First-principles data

Sb4O2S2TeSe [No. 8] by rev-vdW-DF2 → formation energy -0.66 eV atom⁻¹
TiSbTe [No. 71] by PET-MAD-S 1.6 (machine-learned potential) → formation energy -0.59 eV atom⁻¹
Si2GeC2 [Cm] by AM05 (remark: doubtful: it includes the strain energy of another functional's geometry) → formation energy 0.12 eV atom⁻¹
Cs2K2Ta3BiO12 [No. 69] by GGA-PBEsol → formation energy -2.25 eV atom⁻¹
BiSb3Te6 [Imm2] by GGA-PBEsol → formation energy -0.02 eV atom⁻¹
Cs2RbI3 [No. 71] by r²SCAN → formation energy -1.87 eV atom⁻¹
MnCuGa [P-62m] by GGA-PBEsol → formation energy -0.04 eV atom⁻¹
Ce2Si7 [No. 65] by mBEEF (remark: doubtful: it includes the strain energy of another functional's geometry) → formation energy -0.20 eV atom⁻¹
TiV4Cr [No. 12] by GGA-PBEsol → formation energy 0.03 eV atom⁻¹
WRh4Pt4 [No. 139] by rMS-RPBEl (remark: doubtful: it includes the strain energy of another functional's geometry) → formation energy -0.22 eV atom⁻¹
Pt3O4 [No. 223] by SevenNet-l3i5 (machine-learned potential) → formation energy -0.43 eV atom⁻¹ [measured: Pt3O4 (phase not stated): formation enthalpy -39 kcal/mol (298 K)]
TbTi2Ga4 [No. 139] by GGA-PBEsol → formation energy -0.58 eV atom⁻¹
Ti2Ta5 [No. 139] by HSE06 (remark: doubtful: it includes the strain energy of another functional's geometry) → formation energy 0.07 eV atom⁻¹
ScAg8 [No. 139] by r2SCAN+SOC → formation energy -0.05 eV atom⁻¹
Cs2In3 [I4/mmm] by PET-OMat-S (machine-learned potential) → formation energy -0.15 eV atom⁻¹
In3Al2GaP6 [No. 8] by GGA-PBEsol → formation energy -0.35 eV atom⁻¹
Ta3Te2Se4 [No. 8] by r2SCAN+D3(BJ) → formation energy -0.74 eV atom⁻¹
Ta2Pd4Ag2Hg [No. 8] by GGA-PBEsol → formation energy -0.18 eV atom⁻¹
HfNbSe3Te [Pm] by GGA-PBEsol (remark: doubtful: it includes the strain energy of another functional's geometry) → formation energy -0.93 eV atom⁻¹
Hf7ZrSi2C4 [Cm] by r2SCAN+SOC (remark: doubtful: it includes the strain energy of another functional's geometry) → formation energy -0.92 eV atom⁻¹
CsLiTeCl6 [P312] by r2SCAN+D3(BJ)-ATM+SOC (remark: doubtful: it includes the strain energy of another functional's geometry) → formation energy -1.43 eV atom⁻¹
BaSrIn2I6 [R3] by MS2 (remark: doubtful: it includes the strain energy of another functional's geometry) → formation energy -1.34 eV atom⁻¹
Pd3Te3Se [Cm] by rVV10 → formation energy -0.26 eV atom⁻¹
Th2PAsO [No. 10] by HSE06 (remark: doubtful: it includes the strain energy of another functional's geometry) → formation energy -2.02 eV atom⁻¹